Simulation summary

rearranged form of bare monoclinic ZrO2(001), after replacing 0.9 O per nm² by S, reaction O(surface) + H2S(g) → S(surface) + H2O(g), 1.07 nm² cell by RPBE//r²SCAN+rVV10 (remark: not checked against measurements) → mean differential reaction energy over the range from zero to this coverage -0.08 eV
α-cristobalite SiO2(101) with 4.9 single silanols per nm², C atom (in C5H14OSbSeSi; bonded to 2 H, O and C) of the adsorbed product of the step O-Sb(OEt)2* + Se(SiMe3)2 → O-Sb(OEt)(Se(SiMe3))* + SiMe3(OEt) (earlier: Sb(OEt)3 binds at O-H and loses OEt as EtOH), coverage 0.61 per nm² by PBEsol ΔSCF on r²SCAN+rVV10 geometries (remark: not checked against measurements; the product may have lower forms; less sure, as electrons probably drifted into a level that the hole pulls down) → core-level C 1s binding-energy shift (relative to C bonded to 2 H, O and C in gaseous Sb(OEt)3) 0.06 eV
SiH₂I₂ on the (111) face of fluorinated bixbyite In₂O₃ with 3.4 bridging F/nm², molecular adsorption, coverage 0.56 nm⁻² by r²SCAN+rVV10 (remark: partly dissociated, with a bond stretched by over 18%; at best metastable, as a reacted form is lower in r2SCAN+rVV10; a bond of the surface opens) → distortion energy of the surface on adsorption 2.29 eV, ΔE_def of the adsorbate 2.25 eV, adsorbate-surface interaction energy E_int at the adsorbed geometry -6.45 eV, E_ads,nl (nonlocal dispersion part of the adsorption energy) -0.51 eV, ΔZPE of adsorption 0.04 eV, highest adsorbate harmonic frequency 2315 cm⁻¹
the gas-phase protolysis NbCl5 + CH3CH2OH → Nb(CH3CH2O)Cl4 + HCl by ωB97X-D3(BJ) → ΔS_rxn at 298 K and 1 bar -7.7 J/(mol K), zero-point energy correction to the reaction enthalpy -9.7 kJ mol⁻¹
intermetallic IrAl in Pm3̄m, #221, vacancy-mediated gold diffusion, replacing aluminum, with an aluminum-site vacancy as its partner by PBEsol on r²SCAN geometries (remark: the same calculation in r2SCAN missed its lab check; may not be converged with the cell's size) → E_a for diffusion at constant c_v 2.69 eV
amorphous Al₂O₃ film on amorphous InGaZnO₄, O atom (bonded to 1 Ga at 1.83 Å, 1 Al at 1.84 Å and 1 Cu at 1.91 Å; bonded to the added Cu; 0.7 Å into the amorphous InGaZnO4 from the interface) at Cu on Ga's site with added H (charge 0; spin moment 1 μB; 1.5 Å into the amorphous InGaZnO4 from the interface) in a stack by HSE06 hybrid DFT (remark: one small model of the interface; includes a wider rearrangement of the stack) → IAO partial charge on O in the ground state -0.94 e
clean Al(111), ordered monolayer of the sulfonic acid C18H38O3S (R-SO3H → RSO3* + ½ H2, R = octadecyl), surface density 4.84 molecules per nm², 1 in each cell by rev-vdW-DF2 (remark: not checked against measurements) → Φ_bare 4.32 eV
amorphous phase of In-Ga-Zn-O with 2:3:1 cation stoichiometry, O atom (of a hydroxyl; neighbours Ga at 1.91 Å (which has 5 O), In at 2.16 Å (6 O); H at 0.979 Å; 0.98 Å from the defect) at interstitial H (charge +1; as a hydroxyl; nearest metals Ga at 2.4 Å, Ga at 2.7 Å, In at 2.7 Å, Zn at 2.8 Å and Ga at 2.9 Å) by r²SCAN with half a core hole (remark: such values missed their lab check; a learned potential made the glass) → chemical shift of the O K absorption edge onset vs. the same atom with the defect absent 2.15 eV, O K-edge XANES centroid shift (same atom, with defect minus without) 1.31 eV
clean Ru(0001), band of the antisymmetric C-H stretch of CH2 bonded to C and three Ru (one mode per cell) at the reacting site after the step ZnEt* → Zn* + Et* (earlier: ZnEt2 dissociates at its bond to Et), simulation cell of 1.0 nm² by DFT (PBEsol) (remark: not checked against measurements; the product may have lower forms) → out-of-plane IR intensity per cell 0.1 km/mol
Si(100)-(2×1) with every dimer capped by one NH₂ and one H, the NH₂ groups aligned on one side of the row, surface Si atom (bonded to N and 2 Si, and to N of the adsorbate; 1.2 Å below the adsorbate-free surface's top heavy atom) beside reacted NF3 (split into N (on Si) and 3 × F (on Si)), surface coverage 0.85 nm⁻² by r²SCAN ΔSCF on r²SCAN+rVV10 geometries (remark: other products may be lower) → binding energy E_b of the silicon 2p3/2 level with respect to the vacuum level of the surface without adsorbates (calibrated to one measured line) 104.52 eV, ΔE_B(Si 2p3/2) relative to the substrate line 1.27 eV, initial-state contribution to the substrate-referenced silicon 2p3/2 binding-energy shift 0.64 eV, core-hole screening contribution to the Si 2p3/2 BE shift relative to the substrate signal 0.63 eV
tetragonal strontium titanate in I4/mcm, #140, V_Ti, total magnetic moment 0 μB for q = 0 and 1 μB for q = -1, metastable configuration at q = 0 by HISS (remark: a lower electronic state was found; one charge is never the lowest (negative U); depends on the cell's size; may include a distortion of the host itself; such values missed their lab check) → vertical optical emission energy, conduction band to defect, charge 0 before capture 2.19 eV, vertical excitation energy from the VBM to the defect level, initial charge state 0 1.87 eV
monoclinic hafnium oxide in P2₁/c, #14, La_Hf-Al_Hf complex, ground-state configuration in each charge state by DD-r²SCAN (remark: not checked against measurements) → relaxation volume at charge -2, Fermi level at the top of the valence band 11.5 Å3, relaxation volume (charge state -2, electron reservoir at the CBM) 9.0 Å3, strain derivative of the defect formation energy, dE_f/dε, for biaxial tension in the (001) plane, q = -2, E_F at the VBM -124 meV/%, dE_f/dε (uniaxial stress ∥ [100], tensile ε > 0, q = -2, E_F = E_VBM) -153 meV/%